Calculated properties

hydroxyl-terminated monoclinic HfO2 (-111) (terminal OH: 2.3 nm⁻², bridging OH: 2.3 nm⁻², H2O: 2.3 nm⁻²), surface Hf atom (bonded to 6 O, and to Br of the adsorbate; 1.9 Å below the adsorbate-free surface's top heavy atom) beside reacted HBr (split into Br (on Hf) and H (on O)), coverage 0.76 per nm² | HSE06 ΔSCF on r²SCAN+rVV10 geometries (remark: its lab check passed, but had no case like this; its calibration, in a metal, may not carry over; other products may be lower; less sure for a transition metal in a compound) | BE(Hf 4f7/2) relative to E_vac of the surface prior to adsorption (single-line experimental calibration): 21.01 eV